Relaxed structures from a DFT study of Cl on C's site at the Si core of the basal 30° Shockley partial in SiC (P63mc)

They can include metastable forms and reference structures, such as a clean host or a free molecule. Learned potentials proposed many of the starting structures, and made any amorphous part.

The defect in the dipole's cell (C447ClSi448, charge +3), relaxed in r2SCAN:
896
Lattice="19.1785 -20.1684 -0.681 18.2296 20.1684 0.7312 0 0 12.3107" pbc="T T T"
Si 11.866 0.263 0.046
Si 20.793 -2.194 0.129
C 15.391 -0.33 0.085
C 17.274 -17.955 0.194
Si 20.84 -17.333 0.198
C 20.892 -5.353 0.241
Si 19.092 -4.73 0.228
C 19.043 -2.834 0.157
C 24.365 -2.81 0.157
Si 15.483 -2.218 0.191
C 15.555 -15.431 0.285
C 20.888 -15.443 0.251
Si 19.117 -14.808 0.261
C 19.141 -12.913 0.291
C 24.501 -12.93 0.315
Si 15.587 -12.284 0.324
Si 20.924 -12.294 0.292
C 15.592 -10.402 0.324
C 20.931 -10.399 0.303
Si 17.367 -9.772 0.302
Si 22.709 -9.773 0.325
C 17.36 -7.879 0.284
C 22.704 -7.863 0.319
Si 15.578 -7.26 0.298
Si 20.909 -7.25 0.284
C 15.56 -5.375 0.27
Si 13.777 -4.755 0.31
Si 24.446 -4.722 0.273
C 13.739 -2.863 0.275
Si 10.248 -2.319 0.337
C 13.807 -12.9 0.363
C 10.257 -10.389 0.426
C 26.287 -10.411 0.386
Si 12.036 -9.771 0.374
C 12.033 -7.892 0.355
Si 10.252 -7.284 0.416
Si 26.271 -7.285 0.379
C 10.249 -5.413 0.421
C 26.271 -5.327 0.354
Si 28.073 -9.796 0.452
C 28.067 -7.87 0.481
Si 8.479 -4.785 0.496
Si 29.913 -4.719 0.545
C 8.486 -2.907 0.536
C 31.677 -5.352 0.606
C 29.96 -2.802 0.625
Si 8.667 0.245 0.592
C 3.222 -2.845 0.669
Si 5.002 -2.222 0.652
Si 31.826 -2.181 0.683
C 5.075 -0.328 0.75
C 31.897 -0.29 0.837
Si 3.33 0.311 0.779
Si 35.436 0.327 0.84
Si 30.181 0.39 0.883
C 3.427 2.202 0.876
Si 7.051 2.783 0.939
C 8.848 2.113 0.99
C 30.21 2.26 1.021
Si 33.751 2.854 0.961
C 7.09 4.683 0.997
Si 5.304 5.331 0.966
Si 7.111 7.845 1.042
Si 28.487 2.987 1.137
Si 10.698 5.289 1.122
Si 32.023 5.384 1.067
C 10.691 7.208 1.125
C 28.491 4.83 1.16
Si 26.71 5.43 1.235
C 26.709 7.299 1.228
Si 12.475 7.843 1.206
Si 28.488 7.911 1.17
C 12.468 9.749 1.217
Si 24.927 10.402 1.226
C 24.929 12.281 1.222
Si 12.485 12.91 1.25
C 25 2.252 1.31
C 12.497 4.682 1.258
C 23.183 4.754 1.318
Si 16.075 5.349 1.326
Si 21.4 5.378 1.339
C 16.053 7.246 1.283
C 21.385 7.266 1.308
Si 17.828 7.876 1.304
Si 23.153 7.901 1.282
C 17.819 9.765 1.293
C 23.15 9.777 1.265
Si 14.254 10.383 1.263
Si 19.599 10.4 1.292
C 14.257 12.289 1.285
C 19.605 12.292 1.301
Si 17.833 12.913 1.31
Si 23.16 12.91 1.27
C 17.856 14.804 1.343
C 23.175 14.791 1.302
Si 16.093 15.436 1.343
Si 21.414 15.431 1.339
Si 25.044 0.371 1.428
C 14.339 2.189 1.42
C 19.704 2.218 1.423
Si 12.522 2.783 1.353
Si 17.91 2.84 1.423
Si 23.214 2.876 1.366
C 17.864 4.727 1.356
C 16.14 17.334 1.405
Si 17.937 17.965 1.421
C 23.334 -0.293 1.519
Si 19.792 0.327 1.529
C 18.009 19.86 1.498
C 18.054 -0.321 1.571
Si 14.446 0.298 1.598
C 19.934 -17.959 1.723
Si 18.175 -17.325 1.742
C 16.388 -2.846 1.73
C 21.722 -2.822 1.693
Si 18.136 -2.208 1.683
Si 23.464 -2.162 1.685
C 12.661 -0.352 1.693
C 18.217 -15.438 1.795
Si 16.451 -14.801 1.824
Si 21.794 -14.819 1.799
C 21.818 -12.918 1.829
Si 18.252 -12.29 1.835
C 18.259 -10.401 1.84
Si 20.035 -9.772 1.839
C 14.694 -7.88 1.846
C 20.028 -7.872 1.824
Si 18.241 -7.254 1.816
C 18.222 -5.365 1.779
C 23.578 -5.331 1.821
Si 16.433 -4.739 1.791
Si 21.762 -4.72 1.775
Cl 27.227 -2.713 1.795
Si 12.824 -2.234 1.806
C 16.472 -12.911 1.854
Si 12.926 -12.269 1.912
Si 23.604 -12.306 1.852
C 12.928 -10.396 1.905
C 23.606 -10.403 1.87
Si 14.702 -9.769 1.866
Si 25.387 -9.789 1.917
C 25.382 -7.865 1.924
Si 12.911 -7.265 1.882
Si 23.586 -7.247 1.863
C 12.893 -5.379 1.866
Si 27.19 -5.069 1.925
Si 11.111 -4.758 1.943
Si 9.364 -9.771 1.973
C 9.362 -7.898 1.961
Si 7.59 -7.274 2.021
Si 28.991 -7.298 2.042
C 7.598 -5.401 2.045
C 11.065 -2.832 1.95
C 28.996 -5.351 2.063
Si 5.84 -4.75 2.106
Si 7.666 -2.26 2.118
Si 32.6 -4.729 2.169
C 5.877 -2.857 2.165
C 32.649 -2.823 2.242
Si 2.356 -2.209 2.219
Si 29.496 -2.039 2.229
C 7.827 -0.368 2.196
Si 34.463 -2.196 2.274
C 2.423 -0.314 2.296
Si 0.676 0.32 2.32
Si 6.028 0.285 2.279
Si 27.642 0.552 2.343
C 34.532 -0.303 2.37
Si 32.788 0.344 2.408
C 6.126 2.173 2.446
Si 4.346 2.816 2.432
C 29.321 -0.253 2.457
C 32.852 2.225 2.498
C 4.395 4.711 2.489
Si 9.78 2.722 2.619
Si 31.108 2.879 2.567
C 9.792 4.643 2.626
C 31.128 4.756 2.613
Si 8.001 5.3 2.561
C 8.008 7.217 2.587
C 27.628 2.358 2.702
Si 29.374 5.428 2.691
C 29.377 7.298 2.701
Si 9.795 7.834 2.655
C 9.79 9.748 2.683
Si 11.58 10.369 2.749
Si 25.855 2.929 2.818
C 25.83 4.79 2.792
Si 13.394 5.325 2.799
Si 24.053 5.404 2.84
C 13.376 7.229 2.761
C 18.721 7.256 2.849
C 24.044 7.282 2.818
Si 15.156 7.862 2.811
Si 20.493 7.887 2.844
Si 25.818 7.91 2.774
C 15.146 9.758 2.808
C 20.487 9.771 2.829
C 25.816 9.778 2.757
Si 16.93 10.392 2.83
Si 22.263 10.405 2.808
C 11.586 12.285 2.777
C 16.935 12.29 2.845
C 22.269 12.291 2.811
Si 15.162 12.91 2.834
Si 20.499 12.915 2.84
C 11.606 2.135 2.895
C 22.354 2.233 2.924
Si 15.235 2.824 2.948
Si 20.567 2.855 2.947
C 15.19 4.713 2.866
C 20.526 4.738 2.89
Si 18.741 5.364 2.888
C 15.184 14.807 2.868
C 20.519 14.801 2.872
Si 18.757 15.435 2.892
C 26.052 -0.244 2.987
Si 22.425 0.347 3.043
C 17.036 2.207 2.972
C 18.8 17.329 2.95
C 15.4 -0.334 3.129
C 20.692 -0.31 3.088
Si 17.14 0.313 3.085
C 19.043 -2.834 3.236
Si 20.793 -2.195 3.21
C 17.275 -17.955 3.272
Si 20.841 -17.334 3.274
C 20.889 -15.443 3.328
Si 19.117 -14.809 3.338
C 15.56 -5.376 3.344
C 20.892 -5.355 3.32
Si 19.092 -4.73 3.307
C 13.739 -2.867 3.331
C 24.433 -2.793 3.27
Si 15.484 -2.222 3.256
Si 11.789 0.253 3.294
C 15.556 -15.431 3.363
C 13.807 -12.901 3.44
C 19.141 -12.913 3.369
C 24.499 -12.928 3.393
Si 15.587 -12.284 3.4
Si 20.924 -12.294 3.37
C 15.592 -10.402 3.399
C 20.93 -10.399 3.381
Si 17.367 -9.772 3.379
Si 22.709 -9.774 3.403
C 12.033 -7.892 3.432
C 17.36 -7.879 3.36
C 22.703 -7.865 3.397
Si 15.578 -7.261 3.375
Si 20.908 -7.25 3.362
Si 13.778 -4.757 3.383
Si 24.457 -4.713 3.363
C 10.257 -10.388 3.504
C 26.287 -10.412 3.467
Si 12.036 -9.771 3.45
Si 28.074 -9.798 3.536
Si 10.252 -7.285 3.484
Si 26.273 -7.29 3.492
C 10.247 -5.416 3.491
C 26.269 -5.341 3.461
C 28.069 -7.874 3.563
Si 8.476 -4.79 3.584
C 8.474 -2.918 3.647
Si 10.227 -2.317 3.597
Si 26.075 -2.002 3.559
C 31.683 -5.358 3.683
Si 29.922 -4.729 3.653
C 3.223 -2.845 3.74
Si 5.003 -2.222 3.721
C 30.003 -2.82 3.761
Si 31.839 -2.177 3.821
C 5.085 -0.328 3.793
Si 3.334 0.311 3.837
Si 8.593 0.26 3.841
C 31.88 -0.287 3.945
Si 35.439 0.327 3.922
Si 30.14 0.392 4.035
C 3.43 2.201 3.95
Si 7.037 2.798 4.024
Si 33.751 2.855 4.042
Si 5.3 5.336 4.044
C 8.813 2.137 4.087
C 30.215 2.256 4.113
C 7.083 4.693 4.077
Si 32.025 5.383 4.146
Si 7.11 7.844 4.121
C 10.217 -0.508 4.16
Si 28.481 2.939 4.229
C 28.488 4.804 4.24
Si 10.7 5.289 4.197
C 10.692 7.208 4.202
Si 28.488 7.913 4.248
C 12.503 4.687 4.33
Si 26.714 5.424 4.314
C 26.71 7.297 4.306
Si 12.476 7.842 4.286
C 12.468 9.748 4.298
C 23.15 9.777 4.342
Si 14.255 10.382 4.342
Si 24.927 10.403 4.303
C 24.93 12.282 4.299
Si 12.488 12.907 4.336
Si 23.161 12.91 4.345
C 24.997 2.274 4.383
Si 12.535 2.793 4.424
Si 23.213 2.88 4.441
C 17.863 4.726 4.434
C 23.181 4.758 4.394
Si 16.073 5.348 4.405
Si 21.4 5.38 4.416
C 16.052 7.245 4.362
C 21.384 7.267 4.385
Si 17.828 7.876 4.382
Si 23.153 7.902 4.359
C 17.819 9.765 4.371
Si 19.599 10.399 4.37
C 14.259 12.287 4.364
C 19.606 12.292 4.379
Si 17.834 12.913 4.389
C 17.857 14.804 4.421
C 23.176 14.792 4.374
Si 16.094 15.436 4.424
Si 21.414 15.431 4.414
Si 25.084 0.408 4.51
C 14.356 2.191 4.492
C 19.7 2.217 4.501
Si 17.907 2.838 4.502
C 16.143 17.333 4.487
Si 17.938 17.965 4.501
C 23.353 -0.285 4.582
Si 19.782 0.326 4.609
C 18.01 19.859 4.579
C 12.845 -0.367 4.749
C 18.035 -0.32 4.651
Si 14.531 0.298 4.66
C 19.937 -17.96 4.801
Si 18.176 -17.326 4.82
C 16.377 -2.843 4.808
C 21.717 -2.823 4.768
Si 18.13 -2.207 4.761
Si 23.46 -2.167 4.783
C 18.218 -15.439 4.873
Si 16.451 -14.801 4.903
Si 21.791 -14.815 4.877
C 16.471 -12.91 4.932
C 21.816 -12.916 4.907
Si 18.252 -12.29 4.913
Si 23.604 -12.305 4.931
C 18.258 -10.401 4.917
C 23.606 -10.402 4.949
Si 14.706 -9.775 4.944
Si 20.034 -9.772 4.917
C 14.704 -7.893 4.923
C 20.027 -7.873 4.902
Si 18.239 -7.254 4.893
Si 23.586 -7.245 4.942
C 12.926 -5.419 4.943
C 18.218 -5.364 4.856
C 23.579 -5.34 4.896
Si 16.428 -4.738 4.869
Si 21.768 -4.723 4.853
C 27.201 -2.737 4.908
Si 12.869 -2.261 4.88
Si 12.926 -12.269 4.989
C 12.928 -10.395 4.983
Si 25.388 -9.786 5.001
C 9.365 -7.89 5.039
C 25.379 -7.865 5.014
Si 12.928 -7.285 4.96
Si 11.152 -4.837 5.017
Si 27.197 -4.684 5.001
C 11.165 -3.009 5.019
Si 9.366 -9.767 5.051
Si 7.589 -7.276 5.1
Si 28.972 -7.245 5.123
C 7.59 -5.405 5.125
C 28.976 -5.321 5.14
Si 5.83 -4.756 5.184
C 5.844 -2.87 5.245
Si 7.603 -2.252 5.199
Si 32.602 -4.733 5.253
C 32.668 -2.834 5.336
Si 2.363 -2.209 5.297
Si 29.047 -2.125 5.259
C 7.615 -0.359 5.296
Si 34.467 -2.197 5.36
C 2.442 -0.314 5.373
C 34.539 -0.304 5.448
Si 0.684 0.319 5.398
Si 5.931 0.301 5.37
C 29.169 -0.253 5.515
Si 32.798 0.344 5.486
C 6.102 2.187 5.527
Si 4.336 2.829 5.512
C 32.856 2.226 5.578
Si 31.11 2.88 5.647
C 4.389 4.719 5.567
Si 8.004 5.302 5.638
Si 9.799 2.735 5.687
C 9.797 4.65 5.703
C 31.13 4.758 5.691
C 8.009 7.217 5.665
Si 9.795 7.835 5.734
C 27.592 2.376 5.773
Si 29.375 5.429 5.761
C 13.375 7.227 5.841
C 29.378 7.299 5.775
C 9.789 9.748 5.763
C 25.817 9.781 5.834
Si 11.574 10.38 5.828
C 10.243 -0.516 5.898
Si 25.839 2.946 5.895
C 15.189 4.713 5.947
C 25.822 4.803 5.872
Si 13.392 5.322 5.881
Si 24.049 5.41 5.918
C 18.721 7.256 5.927
C 24.042 7.287 5.896
Si 15.155 7.861 5.89
Si 20.493 7.888 5.922
Si 25.817 7.911 5.85
C 15.145 9.757 5.887
C 20.487 9.771 5.907
Si 16.929 10.391 5.908
Si 22.264 10.405 5.886
C 11.572 12.297 5.855
C 16.935 12.289 5.923
C 22.27 12.292 5.888
Si 15.163 12.908 5.914
Si 20.5 12.915 5.918
C 15.187 14.803 5.946
C 25.95 -0.292 6.029
C 11.637 2.153 5.955
C 22.355 2.235 5.999
Si 15.23 2.823 6.028
Si 20.568 2.855 6.024
C 20.527 4.738 5.967
Si 18.742 5.364 5.965
C 20.521 14.802 5.95
Si 18.758 15.436 5.97
C 18.804 17.331 6.029
Si 22.434 0.348 6.108
Si 27.591 0.566 6.134
C 17.032 2.207 6.053
C 15.39 -0.33 6.24
C 20.697 -0.31 6.159
Si 11.866 0.263 6.201
Si 17.134 0.314 6.182
C 19.042 -2.834 6.311
C 24.426 -2.802 6.339
Si 15.482 -2.218 6.346
Si 20.793 -2.195 6.286
C 17.275 -17.955 6.351
Si 20.84 -17.333 6.353
C 15.555 -15.431 6.442
C 20.889 -15.442 6.406
Si 19.117 -14.808 6.417
C 19.141 -12.913 6.447
Si 20.925 -12.294 6.448
C 17.36 -7.879 6.439
Si 20.909 -7.25 6.44
C 15.559 -5.376 6.425
C 20.892 -5.355 6.396
Si 19.093 -4.73 6.383
Si 24.463 -4.705 6.438
C 13.738 -2.863 6.429
Si 26.197 -2.138 6.381
C 13.806 -12.9 6.519
C 24.502 -12.93 6.471
Si 15.586 -12.284 6.48
C 15.592 -10.402 6.48
C 20.93 -10.399 6.459
C 26.289 -10.41 6.545
Si 12.037 -9.771 6.53
Si 17.367 -9.772 6.457
Si 22.708 -9.772 6.481
C 12.033 -7.891 6.51
C 22.702 -7.864 6.475
Si 15.578 -7.26 6.453
C 26.277 -5.304 6.518
Si 13.777 -4.755 6.465
Si 10.248 -2.319 6.492
C 10.258 -10.389 6.581
Si 28.072 -9.782 6.612
C 28.066 -7.858 6.639
Si 10.252 -7.284 6.572
Si 26.284 -7.229 6.557
C 10.249 -5.413 6.576
Si 8.479 -4.785 6.651
Si 29.907 -4.702 6.716
C 8.486 -2.907 6.691
Si 8.667 0.245 6.748
C 31.676 -5.351 6.761
C 3.223 -2.845 6.824
C 29.945 -2.8 6.776
Si 5.002 -2.222 6.807
Si 31.773 -2.185 6.864
C 5.076 -0.328 6.906
Si 3.33 0.311 6.935
C 31.886 -0.293 6.998
Si 35.436 0.326 7
C 3.427 2.202 7.031
Si 30.156 0.358 7.074
C 8.848 2.113 7.146
Si 7.051 2.783 7.095
Si 33.751 2.854 7.121
Si 5.304 5.332 7.121
C 30.205 2.247 7.181
C 7.09 4.682 7.153
Si 32.023 5.383 7.225
Si 7.112 7.847 7.199
Si 28.485 2.985 7.294
C 28.491 4.831 7.315
Si 10.698 5.29 7.279
C 10.691 7.208 7.282
Si 28.489 7.912 7.325
C 12.497 4.682 7.414
Si 26.711 5.433 7.39
C 16.053 7.246 7.439
C 26.709 7.302 7.383
Si 12.474 7.846 7.363
Si 23.152 7.903 7.437
C 12.466 9.752 7.375
C 17.819 9.765 7.449
C 23.15 9.778 7.42
Si 14.253 10.385 7.42
Si 19.599 10.4 7.448
Si 24.927 10.403 7.381
C 14.255 12.29 7.441
C 24.929 12.281 7.378
Si 12.48 12.915 7.411
Si 23.16 12.91 7.425
C 24.996 2.257 7.458
Si 12.522 2.783 7.509
Si 23.215 2.878 7.518
C 17.864 4.727 7.511
C 23.181 4.757 7.472
Si 16.074 5.35 7.482
Si 21.399 5.379 7.494
C 21.384 7.267 7.463
Si 17.828 7.877 7.459
C 19.606 12.292 7.456
Si 17.834 12.913 7.467
C 17.857 14.804 7.499
C 23.176 14.791 7.457
Si 16.093 15.436 7.502
Si 21.415 15.431 7.495
Si 25.055 0.368 7.572
C 14.339 2.189 7.576
C 19.701 2.219 7.577
Si 17.909 2.841 7.578
C 16.144 17.332 7.569
Si 17.938 17.965 7.58
C 18.05 -0.321 7.725
C 23.333 -0.293 7.669
Si 19.788 0.327 7.682
C 18.009 19.859 7.656
C 21.717 -2.823 7.844
Si 18.132 -2.208 7.836
Si 23.472 -2.174 7.829
C 12.66 -0.352 7.848
Si 14.446 0.298 7.753
C 19.935 -17.959 7.878
Si 18.175 -17.325 7.897
C 18.221 -5.366 7.933
Si 16.432 -4.739 7.946
Si 21.768 -4.721 7.928
C 16.385 -2.847 7.884
C 18.218 -15.438 7.95
Si 16.452 -14.8 7.98
Si 21.794 -14.818 7.954
C 16.472 -12.911 8.01
C 21.819 -12.917 7.985
Si 18.252 -12.289 7.99
Si 23.605 -12.302 8.007
C 18.259 -10.401 7.995
C 23.609 -10.399 8.026
Si 14.701 -9.769 8.021
Si 20.034 -9.772 7.994
C 14.694 -7.88 8.001
C 20.027 -7.873 7.979
Si 12.911 -7.264 8.037
Si 18.24 -7.255 7.971
Si 23.59 -7.241 8.017
C 12.893 -5.379 8.021
C 23.576 -5.337 7.974
C 27.212 -2.727 7.962
Si 12.824 -2.234 7.962
Si 12.925 -12.269 8.068
C 12.927 -10.396 8.06
Si 9.364 -9.771 8.129
Si 25.391 -9.773 8.072
C 9.362 -7.898 8.116
C 25.385 -7.852 8.079
Si 11.111 -4.758 8.098
Si 27.194 -4.669 8.063
C 11.065 -2.832 8.106
Si 7.59 -7.274 8.177
Si 28.971 -7.234 8.196
C 7.598 -5.401 8.2
C 28.976 -5.317 8.216
Si 5.84 -4.75 8.261
Si 32.592 -4.725 8.324
C 5.877 -2.857 8.32
Si 7.666 -2.26 8.273
Si 29.062 -2.15 8.313
C 32.636 -2.825 8.396
Si 2.357 -2.209 8.375
Si 34.447 -2.198 8.43
C 7.827 -0.368 8.351
Si 6.028 0.285 8.434
C 2.424 -0.314 8.452
C 34.527 -0.304 8.526
Si 0.677 0.32 8.475
Si 27.632 0.563 8.493
C 29.268 -0.288 8.611
Si 32.777 0.338 8.562
C 6.127 2.173 8.602
Si 4.347 2.817 8.587
C 4.395 4.712 8.645
C 32.849 2.223 8.653
Si 31.102 2.873 8.721
Si 8.002 5.301 8.716
C 8.009 7.217 8.742
Si 9.78 2.722 8.775
C 9.792 4.643 8.782
C 31.127 4.754 8.769
Si 29.373 5.427 8.846
Si 9.794 7.84 8.81
C 9.788 9.753 8.839
C 27.617 2.372 8.855
C 25.827 4.799 8.945
C 13.376 7.23 8.917
C 29.377 7.298 8.856
Si 25.817 7.91 8.929
C 25.816 9.779 8.912
Si 11.572 10.384 8.904
C 11.57 12.299 8.933
Si 25.851 2.939 8.963
C 15.19 4.714 9.022
C 20.525 4.74 9.045
Si 13.394 5.326 8.955
Si 18.741 5.364 9.043
Si 24.051 5.408 8.994
C 18.721 7.256 9.004
C 24.043 7.286 8.973
Si 15.155 7.863 8.967
Si 20.492 7.888 9
C 15.145 9.759 8.964
C 20.487 9.771 8.985
Si 16.929 10.393 8.985
Si 22.263 10.405 8.964
C 16.933 12.291 9
C 22.269 12.291 8.967
Si 15.159 12.912 8.99
Si 20.499 12.915 8.996
C 15.181 14.807 9.024
C 20.52 14.801 9.028
Si 18.757 15.435 9.047
C 26.041 -0.237 9.123
C 11.606 2.134 9.051
C 17.035 2.207 9.127
C 22.35 2.237 9.075
Si 15.234 2.824 9.103
Si 20.565 2.857 9.101
C 18.802 17.329 9.107
C 20.686 -0.309 9.239
Si 17.14 0.313 9.24
Si 22.418 0.351 9.182
C 15.399 -0.334 9.284
C 17.275 -17.954 9.426
Si 20.842 -17.333 9.429
C 19.035 -2.835 9.388
C 24.431 -2.786 9.405
Si 15.483 -2.222 9.411
Si 20.782 -2.195 9.352
Si 26.203 -2.099 9.364
Si 11.789 0.253 9.45
C 15.556 -15.431 9.518
C 20.89 -15.442 9.483
Si 19.117 -14.808 9.493
C 19.141 -12.913 9.524
C 24.5 -12.926 9.548
Si 20.925 -12.294 9.525
C 20.93 -10.4 9.536
Si 17.367 -9.772 9.534
C 17.36 -7.879 9.515
C 22.701 -7.866 9.55
Si 15.578 -7.261 9.53
Si 20.908 -7.251 9.516
C 15.56 -5.376 9.5
C 20.89 -5.356 9.473
Si 13.778 -4.757 9.538
Si 19.091 -4.731 9.461
Si 24.467 -4.7 9.506
C 13.739 -2.867 9.487
C 13.807 -12.9 9.595
Si 15.587 -12.284 9.556
C 15.592 -10.402 9.554
C 26.289 -10.409 9.618
Si 12.036 -9.771 9.606
Si 22.708 -9.773 9.557
C 12.033 -7.892 9.588
Si 10.252 -7.285 9.64
Si 26.283 -7.228 9.622
C 10.247 -5.416 9.646
C 26.277 -5.301 9.595
C 10.257 -10.388 9.659
Si 28.071 -9.781 9.687
C 28.066 -7.856 9.715
Si 8.476 -4.79 9.74
C 31.672 -5.35 9.838
Si 29.903 -4.702 9.787
C 8.474 -2.918 9.802
Si 10.227 -2.317 9.753
C 3.224 -2.845 9.896
C 29.933 -2.8 9.87
Si 5.004 -2.222 9.877
Si 31.762 -2.18 9.937
C 5.085 -0.328 9.949
Si 3.334 0.311 9.992
Si 8.593 0.26 9.997
C 31.863 -0.29 10.093
Si 35.437 0.326 10.073
C 3.43 2.201 10.106
Si 30.115 0.368 10.152
C 8.813 2.137 10.242
Si 7.037 2.798 10.18
Si 33.751 2.855 10.193
C 7.082 4.693 10.232
Si 5.301 5.337 10.199
C 10.217 -0.508 10.315
C 30.207 2.245 10.263
Si 32.024 5.384 10.299
Si 7.112 7.848 10.274
Si 28.478 2.938 10.377
C 28.486 4.804 10.397
Si 10.7 5.29 10.352
C 10.692 7.209 10.357
Si 12.475 7.846 10.44
Si 28.487 7.913 10.403
C 24.99 2.287 10.527
C 12.503 4.687 10.485
C 23.178 4.762 10.549
Si 26.712 5.424 10.468
C 16.052 7.245 10.517
C 21.383 7.268 10.54
C 26.71 7.297 10.462
Si 17.828 7.876 10.537
Si 23.152 7.902 10.514
C 12.466 9.752 10.452
C 17.819 9.765 10.526
C 23.15 9.778 10.497
Si 14.252 10.385 10.497
Si 19.599 10.4 10.525
Si 24.927 10.403 10.459
C 14.254 12.291 10.519
C 19.605 12.292 10.534
C 24.93 12.282 10.454
Si 12.478 12.916 10.485
Si 17.833 12.913 10.544
Si 23.161 12.91 10.501
C 23.176 14.792 10.53
Si 25.07 0.426 10.594
C 14.356 2.191 10.648
Si 12.535 2.793 10.58
Si 23.209 2.886 10.591
C 17.863 4.726 10.59
Si 16.073 5.348 10.56
Si 21.398 5.382 10.571
C 17.856 14.804 10.577
Si 16.091 15.436 10.577
Si 21.415 15.431 10.57
C 16.141 17.333 10.638
C 23.344 -0.278 10.723
C 19.701 2.218 10.657
Si 17.908 2.839 10.657
Si 17.936 17.965 10.654
C 18.009 19.859 10.733
C 18.035 -0.319 10.807
Si 14.532 0.298 10.816
Si 19.781 0.326 10.762
C 21.698 -2.824 10.911
Si 18.129 -2.207 10.916
Si 23.423 -2.159 10.858
C 12.845 -0.367 10.905
C 19.937 -17.96 10.955
Si 18.176 -17.326 10.974
C 18.218 -15.438 11.028
Si 21.791 -14.815 11.033
Si 18.239 -7.254 11.049
C 18.218 -5.364 11.012
C 23.577 -5.341 11.045
Si 16.428 -4.737 11.025
Si 21.764 -4.725 11.002
C 16.377 -2.843 10.964
C 27.193 -2.734 11.04
Si 12.869 -2.261 11.036
Si 16.451 -14.801 11.057
C 16.471 -12.91 11.087
C 21.816 -12.915 11.063
Si 12.926 -12.269 11.144
Si 18.252 -12.289 11.068
Si 23.604 -12.304 11.085
C 12.928 -10.395 11.138
C 18.258 -10.401 11.073
C 23.607 -10.401 11.104
Si 14.706 -9.775 11.099
Si 20.034 -9.772 11.071
Si 25.388 -9.784 11.144
C 14.705 -7.893 11.079
C 20.027 -7.872 11.058
C 25.38 -7.861 11.145
Si 12.928 -7.285 11.115
Si 23.584 -7.246 11.089
C 12.926 -5.418 11.098
Si 27.19 -4.679 11.13
Si 9.366 -9.767 11.207
C 9.365 -7.89 11.195
Si 11.152 -4.837 11.172
C 11.166 -3.009 11.175
Si 7.589 -7.276 11.256
Si 28.97 -7.241 11.269
C 7.59 -5.405 11.281
C 28.972 -5.314 11.296
Si 5.831 -4.756 11.34
Si 32.596 -4.731 11.395
C 5.845 -2.87 11.4
Si 7.603 -2.252 11.355
Si 29.036 -2.122 11.386
C 32.651 -2.831 11.458
Si 2.363 -2.209 11.451
Si 34.459 -2.197 11.5
C 7.615 -0.359 11.452
C 2.442 -0.314 11.528
Si 5.931 0.301 11.525
C 34.536 -0.304 11.598
Si 0.684 0.319 11.551
Si 32.796 0.344 11.621
C 29.167 -0.254 11.675
C 6.102 2.187 11.682
C 32.854 2.226 11.728
Si 4.336 2.829 11.667
C 4.389 4.719 11.722
Si 9.799 2.735 11.842
Si 31.11 2.882 11.787
C 31.129 4.758 11.843
Si 8.003 5.302 11.792
C 8.009 7.218 11.819
C 27.591 2.371 11.931
C 9.797 4.65 11.858
Si 29.375 5.43 11.914
C 29.378 7.299 11.93
Si 9.795 7.836 11.886
C 9.789 9.75 11.914
Si 25.835 2.941 12.046
C 25.821 4.799 12.028
Si 13.392 5.322 12.035
C 13.375 7.227 11.995
Si 15.155 7.862 12.044
Si 25.817 7.911 12.006
C 15.145 9.758 12.041
C 25.817 9.781 11.989
Si 11.573 10.382 11.981
Si 22.264 10.405 12.042
C 11.57 12.3 12.011
C 22.27 12.292 12.044
Si 25.933 -2.01 12.099
C 10.243 -0.516 12.054
C 11.637 2.153 12.11
C 15.189 4.713 12.102
C 20.527 4.738 12.122
Si 18.742 5.364 12.12
Si 24.048 5.409 12.073
C 18.721 7.256 12.082
C 24.042 7.286 12.051
Si 20.493 7.888 12.078
C 20.487 9.771 12.062
Si 16.929 10.392 12.063
C 16.934 12.29 12.077
Si 15.161 12.91 12.066
Si 20.499 12.915 12.073
C 15.183 14.805 12.101
C 20.521 14.802 12.105
Si 18.758 15.436 12.124
C 25.917 -0.225 12.156
C 17.033 2.207 12.209
C 22.358 2.235 12.155
Si 15.231 2.823 12.184
Si 20.569 2.855 12.18
C 18.803 17.331 12.183
C 20.7 -0.31 12.315
Si 17.136 0.314 12.338
Si 22.434 0.351 12.256
Si 27.596 0.564 12.278
